First-principles data

Task: estimate the HSE06 on r2SCAN geometries result for an In atom (bonded to 6 O; 3.73 Å from the defect) at an O vacancy holding one H (charge +1; as H on metal; the missing O was bonded to 2 In and 2 Ga; nearest metals Ga at 1.9 Å, In at 2.2 Å, Ga at 2.6 Å, In at 2.8 Å and In at 3.5 Å) in InGaZnO4 quenched into the amorphous state at 270 K ps⁻¹ (remark: such values missed their lab check, which had only other elements; a learned potential made the glass; the sign means little, as η is near 1).
Answer: ¹¹⁵In C_Q -260 MHz